Simulation summary

| formula | case | theory | remark | result |
|---|---|---|---|---|
| β-Ga2O3 | complex formed by a missing gallium atom and hydrogen at an interstitial site, Ga site, CN = 4 (O), d_avg = 1.84 Å, M = 2 μB (q = +2), 1 μB (q = +1) | DD-r2SCAN | the same atoms are lower as another defect; the carrier changes its orbital on the way; one vibration describes it poorly; from an extrapolated curve; such barriers missed their lab check, and real ones can be far lower | classical electron-capture energy barrier from the crossing of the configuration-coordinate curves, initial charge +2 0.21 eV |
| Si0.5Ge0.5(100)-(2×1), with one H on each dimer atom | etch step (*Ge)2(*SiH)Ge• + IF5(g) → (*Ge)2(*SiH)GeF + IF4(g) (the dangling bond taking F from IF5), 1.22 nm² cell | rev-vdW-DF2//r2SCAN+rVV10 | not checked against measurements; one random arrangement of the alloy | reactant adsorption energy (negative if bound) -0.33 eV |
| monoclinic HfO2 | complex formed by a substitutional calcium impurity at the hafnium site and copper at an interstitial site, ground-state configuration in each charge state | DD-r2SCAN | not checked against measurements | P_min (q = +1, EF at VBM), lowest principal value of the elastic dipole tensor Pij (P > 0 for expansion) 8.9 eV; elastic dipole tensor, middle principal component, q = +1, EF at VBM, positive if the defect expands the lattice 14.7 eV; largest principal elastic dipole component, q = +1, Fermi level referenced to and set at the VBM (positive sign for lattice dilation) 20.8 eV |
| the reaction Ni(Me-amd)2* → Ni(Me-amd)* + Me-amd* on Al/Ni-terminated NiAl(110) precovered with 7.3 CH3 per nm² | 1.64 nm² cell, Me-amd: N,N'-dimethylacetamidinate | r2SCAN+rVV10//rev-vdW-DF2 | the same calculation in rev-vdW-DF2 missed its lab check on clean surfaces' barriers; the surface itself rearranges; a bond is so stretched that an adsorbate may be little more than its pieces; the layer rearranges into a higher form than its reference, and a lower one may exist | activation barrier relative to the adsorbed reactant 0.16 eV |
| O atom on ethylbenzene-precovered Ru(10-15), 1.8 PhEt per nm² | 1.69 nm² cell, PhEt: ethylbenzene | rev-vdW-DF2 | - | minimum bond length from adsorbed-species oxygen to surface ruthenium 1.90 angstrom |
| a-In–Ga–Zn–O with cation ratio In:Ga:Zn = 2:1:1 | O atom (bonded to 1 In, 1 Ga and 1 Zn; 3.23 Å from the defect) at interstitial H (charge -1; as H on metal; nearest metals In at 1.8 Å, In at 1.9 Å, Zn at 2.7 Å, Zn at 3.0 Å and In at 3.2 Å) | HSE06 on r2SCAN geometries | such values missed their lab check; a learned potential made the glass; usually not the lowest form at this charge | ¹⁷O quadrupole coupling constant (C_Q) 2.02 MHz |
| polar tetragonal (P4mm) KNbO3(001) slab between the (001) faces of two short-circuited iron electrodes | 17-cation-layer film, NbO2 termination, bcc-Fe strained to the film lattice, abrupt monodomain model | PBEsol on r2SCAN+rVV10 geometries | the same calculation in r2SCAN+rVV10 missed its lab check; sensitive to the k-mesh; carriers spilled into the film in r2SCAN+rVV10, so barriers and fields reflect a pinned band edge, not the interface; includes any change in the interface's bonding | electron barrier change ΔΦn upon polarization switching (away from the electrode minus toward it) 0.63 eV |
| c-In2O3 | complex formed by a substitutional gallium impurity at the indium site and a missing indium atom, on In bonded to 6 O at 2.19 Å on average and In bonded to 6 O at 2.19 Å on average, magnetization 2 μB per cell at charge +1 and 1 μB per cell at charge 0 | DFT-r2SCAN | the same atoms are lower as another defect; such barriers missed their lab check, and real ones can be far lower | classical electron-capture energy barrier from the crossing of the configuration-coordinate curves, initial charge +1 0.45 eV; non-radiative electron-capture barrier by Marcus theory, starting from charge state +1 0.59 eV |